First-principles data

ωB97M-V with measured sublimation enthalpies run on reaction MoH2(EtCp)2(g) + 4 H2(g) → Mo(s) + 7 C2H4(g) (remark: this method missed its lab check) finished: reaction enthalpy at 298 K = 1.86 eV
CCSD(T) with measured sublimation enthalpies run on reaction Ru(Me-amd)2(CO)2(g) + 7/2 CH3OH(g) → Ru(s) + 11/2 CO(g) + 2 N2(g) + 8 CH4(g), Me-amd: N,N'-dimethylacetamidinate finished: reaction enthalpy at 298 K = -2.52 eV
ωB97M(2) with measured sublimation enthalpies run on reaction Rh(CH2CHCHCH2)Cp(g) + 18 N2O(g) → Rh(s) + 9 CO2(g) + 11/2 H2(g) + 18 N2(g) (remark: the same calculation in ωB97M-V missed its lab check) finished: reaction enthalpy at 298 K = -54.35 eV
ωB97M(2) with measured sublimation enthalpies run on reaction 2 Al(C2H5)3(g) + 1/2 [NiCl2]2(g) → Ni(s) + 2 Al(C2H5)2Cl(g) + C2H4(g) + C2H6(g) (remark: the same calculation in ωB97M-V missed its lab check) finished: reaction enthalpy at 298 K = -2.67 eV
ωB97M(2) with measured sublimation enthalpies run on the reaction 2 Al(CH3)2Cl(g) + 1/2 [CoCl2]2(g) + H2(g) → Co(s) + 2 Al(CH3)Cl2(g) + 2 CH4(g) (remark: the same calculation in ωB97M-V missed its lab check) finished: reaction enthalpy at 298 K = -3.39 eV
ωB97M-V with measured sublimation enthalpies and rev-vdW-DF2's formation energy of the solid run on reaction 2 Ru(tmm)(CO)3(g) + 3 SiH4(g) → Ru2Si3(s) + 4 C2H2(g) + 6 CO(g) + 8 H2(g), tmm: trimethylenemethane (remark: this method missed its lab check) finished: reaction enthalpy at 298 K = 6.56 eV
ωB97M-V with measured sublimation enthalpies and rev-vdW-DF2's formation energy of the solid run on reaction 3 RhH(PF3)4(g) + 4 SiH4(g) → Rh3Si4(s) + 12 PF3(g) + 19/2 H2(g) (remark: this method missed its lab check) finished: reaction enthalpy at 298 K = -1.02 eV
CCSD(T) with measured sublimation enthalpies and rev-vdW-DF2's formation energy of the solid run on MoSi₂(s) formation via Mo(CO)₆(g) + 2 SiH₄(g) → MoSi₂(s) + 6 CO(g) + 4 H₂(g) finished: reaction enthalpy at 298 K = 0.58 eV
ωB97M(2) with measured sublimation enthalpies and rev-vdW-DF2's formation energy of the solid run on reaction Ta(CH3O)5(g) + 4 SiH3Cl(g) → TaSi2(s) + 2 SiCl2(g) + 5 CO(g) + 27/2 H2(g) (remark: the same calculation in ωB97M-V missed its lab check) finished: reaction enthalpy at 298 K = 10.10 eV
ωB97M-V with measured sublimation enthalpies and rev-vdW-DF2's formation energy of the solid run on the reaction [NiCl2]2(g) + 4 SiHCl3(g) → Ni2Si(s) + 3 SiCl4(g) + 4 HCl(g) (remark: this method missed its lab check) finished: reaction enthalpy at 298 K = -2.78 eV
ωB97M(2) with measured sublimation enthalpies and rev-vdW-DF2's formation energy of the solid run on the reaction Ti(N(CH3)2)4(g) + Al(CH3)3(g) + 7/2 H2(g) → TiAl(s) + 4 HN(CH3)2(g) + 3 CH4(g) (remark: the same calculation in ωB97M-V missed its lab check) finished: reaction enthalpy at 298 K = -1.07 eV
ωB97M(2) with measured sublimation enthalpies and rev-vdW-DF2's formation energy of the solid run on reaction W(CH3)6(g) + 2 SiH3CH3(g) → WSi2(s) + C2H6(g) + 6 CH4(g) (remark: the same calculation in ωB97M-V missed its lab check) finished: reaction enthalpy at 298 K = -8.18 eV
ωB97M(2) with measured sublimation enthalpies and rev-vdW-DF2's formation energy of the solid run on reaction NbH3Cp2(g) + 2 SiHCl3(g) + 11/6 H2(g) → NbSi2(s) + CpH(g) + 5/3 CH3CCH(g) + 6 HCl(g) (remark: the same calculation in ωB97M-V missed its lab check) finished: reaction enthalpy at 298 K = 5.82 eV
CCSD(T) with measured sublimation enthalpies run on reaction Ir(acac)(CO)2(g) + 1/2 SiH4(g) → Ir(s) + 1/2 SiH3OC(CH3)(CHC(CH3)(O))(g) + 2 CHCOH(g) + 1/2 CO2(g), acac: acetylacetonate finished: reaction enthalpy at 298 K = 4.90 eV
ωB97M(2) with measured sublimation enthalpies and rev-vdW-DF2's formation energy of the solid run on the reaction Ni(Me-amd)2(g) + Si2H6(g) → NiSi2(s) + HMe-amd(g) + CH3NCCH2(g) + CH2NH(g) + 3 H2(g), HMe-amd: N,N'-dimethylacetamidine, Me-amd: N,N'-dimethylacetamidinate (remark: the same calculation in ωB97M-V missed its lab check) finished: reaction enthalpy at 298 K = 0.59 eV
ωB97M-V with measured sublimation enthalpies and rev-vdW-DF2's formation energy of the solid run on reaction 1/2 [CoCl2]2(g) + 6 SiHCl3(g) → CoSi(s) + 5 SiCl4(g) + 3 H2(g) (remark: this method missed its lab check) finished: reaction enthalpy at 298 K = -3.00 eV
ωB97M(2) with measured sublimation enthalpies and rev-vdW-DF2's formation energy of the solid run on reaction 1/2 [RhCl3]2(g) + 4 AlI3(g) → RhAl(s) + 3 AlClI2(g) + 3 I2(g) (remark: the same calculation in ωB97M-V missed its lab check) finished: reaction enthalpy at 298 K = -1.16 eV
ωB97M(2) with measured sublimation enthalpies and rev-vdW-DF2's formation energy of the solid run on reaction TiBr4(g) + 3/2 SiH3Cl(g) → TiSi(s) + 1/2 SiHCl3(g) + 4 HBr(g) (remark: the same calculation in ωB97M-V missed its lab check) finished: reaction enthalpy at 298 K = 2.57 eV
ωB97M-V with measured sublimation enthalpies and rev-vdW-DF2's formation energy of the solid run on reaction IrCp(CO)2(g) + 2 Al(C2H5)3(g) → IrAl(s) + AlCp(g) + 3 C2H4(g) + 3 C2H6(g) + 2 CO(g) (remark: this method missed its lab check) finished: reaction enthalpy at 298 K = 0.04 eV
ωB97M(2) with measured sublimation enthalpies and rev-vdW-DF2's formation energy of the solid run on growth of solid Ir₄Si₅ from vapor-phase reactants (4 IrCl(CO)₃ + 14 SiH₃Cl → Ir₄Si₅ + 9 SiCl₂↑ + 12 CO↑ + 21 H₂↑) (remark: the same calculation in ωB97M-V missed its lab check) finished: reaction enthalpy at 298 K = 10.58 eV
ωB97M-V with measured sublimation enthalpies and rev-vdW-DF2's formation energy of the solid run on reaction Pt(CH3)2(CO)2(g) + SiH3N(CH3)2(g) → PtSi(s) + CH3NCH2(g) + 2 CO(g) + 2 H2(g) + 2 CH3(g) (remark: this method missed its lab check) finished: reaction enthalpy at 298 K = 2.78 eV
CCSD(T) with measured sublimation enthalpies and rev-vdW-DF2's formation energy of the solid run on reaction 1/2 [RhCl(CO)2]2(g) + 2 SiH2I2(g) → RhSi(s) + SiI4(g) + 2 CO(g) + 3/2 H2(g) + HCl(g) finished: reaction enthalpy at 298 K = -0.99 eV
ωB97M-V with measured sublimation enthalpies and rev-vdW-DF2's formation energy of the solid run on reaction Ti(CH3)2Cp2(g) + Si2Cl6(g) + 7 H2(g) → TiSi2(s) + 6 C2H4(g) + 6 HCl(g) (remark: this method missed its lab check) finished: reaction enthalpy at 298 K = 4.87 eV
ωB97M-V with measured sublimation enthalpies and rev-vdW-DF2's formation energy of the solid run on the reaction RuCp2(g) + 1/2 Si2H6(g) → RuSi(s) + 2 CpH(g) + 1/2 H2(g) (remark: this method missed its lab check) finished: reaction enthalpy at 298 K = -1.33 eV
ωB97M-V with measured sublimation enthalpies and rev-vdW-DF2's formation energy of the solid run on the reaction 5/3 Al(C2H5)3(g) + 1/2 [CoCl2]2(g) → CoAl(s) + 2/3 AlCl3(g) + 5 C2H4(g) + 5/2 H2(g) (remark: this method missed its lab check) finished: reaction enthalpy at 298 K = 0.66 eV
ωB97M-V with measured sublimation enthalpies and rev-vdW-DF2's formation energy of the solid run on reaction 6 AlH3(N(CH3)3)(g) + 1/2 [ScCl3]2(g) → Al3Sc(s) + 3 AlCl(g) + 6 N(CH3)3(g) + 9 H2(g) (remark: this method missed its lab check) finished: reaction enthalpy at 298 K = 5.17 eV
ωB97M-V with measured sublimation enthalpies and rev-vdW-DF2's formation energy of the solid run on reaction 1/2 [IrCl3]2(g) + 1/2 Si2H6(g) → IrSi(s) + 3 HCl(g) (remark: this method missed its lab check) finished: reaction enthalpy at 298 K = -4.07 eV